Computed values

## MgSc2Fe (P4/mmm), +1% biaxial strain in the (001) plane
SevenNet-0 (machine-learned potential) results
wavenumber of the lowest-lying optical phonon at the Brillouin zone centre (negative if imaginary): 38.15 1/cm

## Hf2ReS3Se3 (Cm)
r2SCAN+D3(BJ) results
V/N: 22 Å^3/atom